Co1 Ni1 W2 (space group No. 47), ε_biax = +0.75% in the (001) plane / revTPSS / electronic density of states near the Fermi level (within about 0.2 eV): 0.742 states/eV per atom / average electron speed at the Fermi level: 3.683 10⁵ m/s
Hf2GeSn (space group P3m1) / PBEsol / electronic density of states near the Fermi level (within about 0.2 eV): 0.832 states/eV per atom / average electron speed at the Fermi level: 4.888 10⁵ m/s
ordered Cu2Sb0.5As0.5 (space group No. 99) / LDA / electronic density of states near the Fermi level (within about 0.2 eV): 0.317 states/eV per atom
Co2 P1 (space group No. 225), ε_biax = +2.25% in the (001) plane, all other strains zero / PBEsol (remark: doubtful) / electronic density of states near the Fermi level (within about 0.2 eV): 0.565 states/eV per atom
N1 Nb1 (space group No. 194), keeping the HfN lattice / LDA (VWN) / electronic density of states near the Fermi level (within about 0.2 eV): 0.319 states/eV per atom
Au1 O2 Tl1 (space group No. 166) / r2SCAN+rVV10 / electronic density of states near the Fermi level (within about 0.2 eV): 0.286 states/eV per atom / average electron speed at the Fermi level: 3.381 10⁵ m/s
TaNbN2 (space group Pmmn), at 10 GPa / PBE / electronic density of states near the Fermi level (within about 0.2 eV): 0.411 states/eV per atom
ordered Hf0.5Ti0.5NbN2 (space group No. 25) / PW91 / electronic density of states near the Fermi level (within about 0.2 eV): 0.451 states/eV per atom
BaPd2PSb (space group P4mm), +1% biaxial strain in the (001) plane / PBE / electronic density of states near the Fermi level (within about 0.2 eV): 0.314 states/eV per atom / strain energy E_s: 1.581 meV/atom / mean in-plane stress σ_∥ (positive = tensile): 1.134 GPa
MoCoSi4 (space group R-3m), at 1.5 GPa / SCAN / electronic density of states near the Fermi level (within about 0.2 eV): 0.333 states/eV per atom
ordered CdSe0.75S0.25 (space group No. 221), ε_biax = +1% in the (001) plane / LDA (remark: doubtful) / electronic density of states near the Fermi level (within about 0.2 eV): 0.193 states/eV per atom
Mo1 Re1 S4, 2D sheet / rSCAN / electronic density of states near the Fermi level (within about 0.2 eV): 0.477 states/eV per atom
bcc Fe (space group Im-3m), -1.2% uniaxial strain along [001] / LDA / electronic density of states near the Fermi level (within about 0.2 eV): 0.977 states/eV per atom / average electron speed at the Fermi level: 4.109 10⁵ m/s / spin polarization near the Fermi level: 43.51 % / largest atomic spin magnetic moment: 2.112 μ_B; vs experimental value: unstrained Fe (α, Im-3m): ordered moment = 2.175 μB (for Fe, 300 K, spin moment)
WZrN2 (space group Pmma) / LAK / electronic density of states near the Fermi level (within about 0.2 eV): 0.280 states/eV per atom
ZrMoP2 (space group Imm2), +0.5% uniaxial strain along [001] / optB88-vdW / electronic density of states near the Fermi level (within about 0.2 eV): 0.318 states/eV per atom / strain energy E_s: 0.287 meV/atom / uniaxial normal stress (compression negative): 0.875 GPa
Ba1 Co2 La1 O6 (space group No. 123), ε_biax = +2% in the (001) plane / PBEsol / electronic density of states near the Fermi level (within about 0.2 eV): 0.734 states/eV per atom / spin polarization near the Fermi level: -74.02 % / strain energy E_s: 6.369 meV/atom / mean in-plane stress σ_∥ (positive = tensile): 4.975 GPa
Ba2FeNbO6 (space group P4/mmm), +3% uniaxial strain along [100], other dimensions held / PBEsol (remark: not the ground state) / electronic density of states near the Fermi level (within about 0.2 eV): 0.264 states/eV per atom / spin polarization near the Fermi level: -42.65 % / largest atomic spin magnetic moment: 3.438 μ_B / strain energy E_s: 9.492 meV/atom / uniaxial normal stress (compression negative): 7.839 GPa
Al2 B2 N3 Sb1 (space group No. 156) / PBE / electronic density of states near the Fermi level (within about 0.2 eV): 0.196 states/eV per atom
Ge1 Zn2 (space group No. 227), keeping the Au2Ge lattice / r2SCAN (remark: doubtful) / electronic density of states near the Fermi level (within about 0.2 eV): 0.339 states/eV per atom
Nb1 Te4 W1 (space group No. 187), ε_biax = -3% in the (0001) plane, all other strains zero / r2SCAN / electronic density of states near the Fermi level (within about 0.2 eV): 0.611 states/eV per atom
Hf2 Ni1 (space group No. 225) / PBEsol / electronic density of states near the Fermi level (within about 0.2 eV): 1.541 states/eV per atom
L12 PtCu3 / PBE / electronic density of states near the Fermi level (within about 0.2 eV): 0.449 states/eV per atom / directionally averaged bare plasma frequency: 6.478 eV / orientationally averaged ρλ figure of merit: 8.972 10⁻¹⁶ Ω m²
AuGaO2 (space group P4mm) / r2SCAN (remark: doubtful) / electronic density of states near the Fermi level (within about 0.2 eV): 0.269 states/eV per atom
Al2 Ca1 Si2 (space group No. 164), ε_biax = +3% in the (0001) plane, all other strains zero / r2SCAN / electronic density of states near the Fermi level (within about 0.2 eV): 0.108 states/eV per atom / strain energy E_s: 20.95 meV/atom / mean in-plane stress σ_∥ (positive = tensile): 4.964 GPa
TiMoN2 (space group P-6m2) / optB88-vdW / electronic density of states near the Fermi level (within about 0.2 eV): 0.346 states/eV per atom / average electron speed at the Fermi level: 2.036 10⁵ m/s
ZrTiBr3Cl3 (space group P31m), +1% biaxial strain in the (0001) plane / PBE / electronic density of states near the Fermi level (within about 0.2 eV): 0.534 states/eV per atom / spin polarization near the Fermi level: 80.57 % / largest atomic spin magnetic moment: 0.294 μ_B
Pt1 Re1 Sb1 (space group No. 216) / PBEsol / electronic density of states near the Fermi level (within about 0.2 eV): 1.489 states/eV per atom / average electron speed at the Fermi level: 2.716 10⁵ m/s / spin polarization near the Fermi level: -7.17 % / largest atomic spin magnetic moment: 0.993 μ_B
Al2 Ga2 N3 Sb1 (space group No. 6), keeping the Ga2Al2N3As lattice / PBE / electronic density of states near the Fermi level (within about 0.2 eV): 0.114 states/eV per atom
Ni1 Rh5 (space group No. 187) / PBE / electronic density of states near the Fermi level (within about 0.2 eV): 1.900 states/eV per atom
Ca1 Cu1 P1 (space group No. 194), under uniaxial strain of -3% in the [0001] direction / PBEsol / electronic density of states near the Fermi level (within about 0.2 eV): 0.130 states/eV per atom / strain energy E_s: 4.505 meV/atom / uniaxial normal stress (compression negative): -2.729 GPa
Cu1 Pt1 Sn2 (space group No. 164) / PBE / electronic density of states near the Fermi level (within about 0.2 eV): 0.392 states/eV per atom / average electron speed at the Fermi level: 8.802 10⁵ m/s / Hill shear modulus: 32.49 GPa / VRH Young's modulus: 87.47 GPa / elastic stiffness constant C11: 122.0 GPa / elastic stiffness constant C12: 83.60 GPa
ZnGaAl (space group P4mm) / r2SCAN / electronic density of states near the Fermi level (within about 0.2 eV): 0.317 states/eV per atom / average electron speed at the Fermi level: 12.82 10⁵ m/s